{"compound": "θ-alumina", "space_group": "C2/m", "system": "Hf replacing Al complexed with F replacing O, lowest formation energy configuration for each q", "method": "r2SCAN meta-GGA", "remark": "not checked against measurements", "lowest eigenvalue of the elastic dipole tensor in charge state 0 (positive for lattice expansion) [eV]": 10.8, "intermediate eigenvalue of the elastic dipole tensor in charge state 0 (positive for lattice expansion) [eV]": 14.7, "largest principal value of the elastic dipole tensor in charge state 0 (positive for lattice expansion) [eV]": 23.7}